DFT results

With the RPA on the volume (on r2SCAN's orbitals), we obtain for AlCo4Fe [P3m1] an equilibrium volume V0 within the random phase approximation (RPA) of 11.51 Å³/atom.